At the ωB97M-V/C-PCM//B3LYP-D4 level, the aqueous cleavage of the Sn-O bond of Sn(OH)3-OSn(OH)3 (a cluster model of SnO2) by H3PO4 (no further explicit waters, etchant at 1 mol/L, an alternative to the lowest path found, a path on which the metal first binds the new group) (remark: this method missed its lab check; the metal has fewer neighbors than in many solids, so may react far more easily than its film; the metal may hold too few waters; ωB97M-V's barriers on metals are below measured ones; forms with a further bridge, which can be much lower, were left out) shows a Gibbs free energy barrier at 25 °C (largest rise from the reactants or any preceding minimum) of 67.3 kJ mol⁻¹. At the RPBE on rescaled r2SCAN geometries level, an added argon atom in amorphous TiN (in one cell, at the highest saddle of the easiest endless path, with nearby atoms N 2.36, N 2.37, Ti 2.37, Ti 2.39, Ti 2.48, N 2.55, N 2.60, Ti 2.72 Å away, without zero-point energy) (remark: not checked against measurements; the glass itself settled at a site, which makes this unsure; a most stable site has a host atom moved to another place, and a lower one may have been missed; for H in metallic glasses such barriers are mostly above the measured ones; a learned potential made the glass) shows an activation energy for diffusion of 4.91 eV. According to r2SCAN ΔSCF on r2SCAN+rVV10 geometries, a Cl atom (bonded to Si, and to W of the surface; one of 2 alike) of intact adsorbed Si(nPr)Cl3 on bare W(110) (coverage 0.88 per nm²) (remark: its lab check passed, but had no case like this; at best metastable, as a reacted form is lower) has a Cl 2p3/2 BE (vs. EF, one-point calibration to experiment) of 200.51 eV. At the collision-limit rate theory on r2SCAN-D4//ωB97X-D3(BJ) level, the vapor-phase protonolysis of Ir(Me-amd)(CO)2 with CH3OH, releasing N,N'-dimethylacetamidine (HMe-amd) and leaving Ir(CH3O)(CO)2 (HMe-amd: N,N'-dimethylacetamidine, Me-amd: N,N'-dimethylacetamidinate) (remark: the same calculation in ωB97M-V missed its lab check on rates; no saddle was found, and the real rate may be far lower) shows an upper bound on log10(k∞/cm³ molecule⁻¹ s⁻¹) at 100 °C of -23.8, an upper bound on log10(k∞/cm³ molecule⁻¹ s⁻¹) at 200 °C of -20.3, an upper bound on log10(k∞/cm³ molecule⁻¹ s⁻¹) at 300 °C of -18.1 and an upper bound on log10(k∞/cm³ molecule⁻¹ s⁻¹) at 400 °C of -16.4.